DFT results

vdW-DF2 predicts that orthorhombic Au2In4TiZr (No. 65) has a DOS within ~0.4 eV of EF of 0.512 states/eV per atom.
GGA-PBEsol predicts that a neutral P vacancy (site 1 of 2) in In7P2Sb5 (P1) (28-atom cell, from the pure elements) has a formation enthalpy of 2.00 eV.
HISS predicts that rhombohedral CoNiPt2 (No. 166) has a DOS within ~0.2 eV of EF of 0.274 states/eV per atom, a spin polarisation near the Fermi level of -7.77 % and a maximum site-projected spin moment of 2.197 Bohr magnetons.
GGA-PBEsol gives cubic Mn3S4Sc (No. 221) (remark: not the ground state) a total magnetic moment per atom of 1.60 Bohr magnetons per atom.